Computed values

crystal	space group	method	density of states within about 0.2 eV of the Fermi energy [states/eV per atom]
Sc6LuGaO	F-43m	rMS-RPBEl	0.731